DFT results

When the (10-11) Ca4S3 surface [R-3m] (10.2 Å thin film) is calculated with HSE06, the theoretical bandgap energy is 0.0 eV.
We ran HSE06 on the neutral point defect V_Ge (site 1 of 6) in Ge6SiC [P1] (32-atom cell, chemical potentials of the pure elements) (remark: doubtful: it includes the strain energy of another functional's geometry) and found that its ΔE_f is 2.3 eV.
We ran PBEsol on the (11-20) surface of Zr2B [R3m] (7.9 Å film) (remark: doubtful: the cells may differ in a second way, such as a distortion that only some of them made, so their differences needn't come from the stated change) and found that its surface formation energy is 2.2 J/m².
We ran HSE03 on the (010) surface of WCrO4 [Cmmm] (6.7 Å film) (remark: not the ground state) and found that its theoretical bandgap energy is 0.0 eV.
When NaCu2H2Se2O10 [C2/m] is calculated with HSE06, the theoretical energy gap between occupied and unoccupied states is 0.035 eV and the maximum site-projected spin moment is 0.491 μB.
When the (001) Sr4CaO5 surface [I4/m] (10.1 Å thin film) is calculated with r2SCAN, the VBM depth below vacuum is 3.8 eV.
When Hf4C2SbAs [P-6m2] is calculated with HSE06 (remark: doubtful: it includes the strain energy of another functional's geometry), the enthalpy of formation is -1.0 eV/atom.
We ran OFR2 on the neutral point defect V_Sc (site 4 of 4) in Sc7AlN8 [Pmmm] (calculated in a cell of 32 atoms) and found that its theoretical widest gap in the density of states around E_F is 0.632 eV and its theoretical energy gap between occupied and unoccupied states is 0.000 eV.